First-principles data

[rev-vdW-DF2] COOH adsorbate on Rh(111) precovered with acetylacetonate (acac) at an areal density of 1.3 nm⁻², 1.57 nm² cell, acac: acetylacetonate: shortest bond from adsorbate O to surface Rh = 2.17 Å, shortest bond from adsorbate C to surface Rh = 1.98 Å, longest O-C bond length within the adsorbate = 1.32 Å, O-H bond length within the adsorbate = 1.00 Å